Simulation summary

Calculations on CaMgPH in R-3m (+2% biaxial strain in the (0001) plane) with DD-PBE0 yield a theoretical smallest direct gap of 3.181 eV.
With rMGGAC, we obtain for monoclinic GaNbO4 in C2/m (+1.5% strain applied along the [100] axis) a theoretical smallest direct gap of 4.583 eV.
Calculations on a 2D sheet of Ga2SeTe with hybrid DFT (HSE06) yield a theoretical smallest direct gap of 2.075 eV and a mean in-plane Young's modulus of the sheet of 69.96 N/m.
Calculations on SrPtO3 in P6322 (on the lattice of CaPtO3) with M06-HF yield a theoretical smallest direct gap of 11.16 eV.
With MS1, we obtain for monoclinic Al5As5InSb in Cm (+0.8% strain applied along the [010] axis) a theoretical smallest direct gap of 1.617 eV.
With DFT-PBEsol, we obtain for a 2D sheet of Au2BrI a theoretical smallest direct gap of 0.608 eV.
With GW (G₀W₀@r2SCAN), we obtain for tetragonal Cd6MgS8Zn in P-42m a theoretical smallest direct gap of 2.638 eV.
Calculations on C20H16Br2 in P-1 (+1.6% biaxial strain in the (001) plane, other dimensions held) with DSH yield a theoretical smallest direct gap of 5.836 eV.